Calculated properties

According to DFT-r2SCAN, hexagonal GaRhPu (P-62m, #189) (remark: not the ground state) has a DOS near E_F (about ±0.2 eV) of 1.173 states/eV per atom, a DOS spin polarization near E_F of 48.45 % and a largest local magnetic moment (spin contribution) of 5.072 μB.